Formula, Space group, System, Theory, Unit-cell edge length a [angstrom], Lattice parameter c [angstrom], Density [g/cm3], Average distance from each atom to its closest neighbor [angstrom], Smallest first-neighbour distance of gallium [angstrom], Longest Ga bond length in the first coordination shell [angstrom]
Ga4InSb5, "R3m, #160", at a pressure of 4.5 GPa, DFT-r2SCAN, 4.285, 52.67, 5.962, 2.606, 2.583, 2.612